DFT results

r2SCAN+rVV10 run on bare Mo(110), full inhibitor layer of ethanethiol (bound by EtSH → C2H5S* + ½ H2), 1.54 nm² cell, 5.9 molecules per nm² finished: diameter of the widest opening once the most weakly held molecule is removed = 0.9 Å, fraction of the surface covered by the molecules' van der Waals spheres = 0.97, diameter of the widest opening = 0.5 Å, mean height of the molecules' top atoms above the surface = 5.4 Å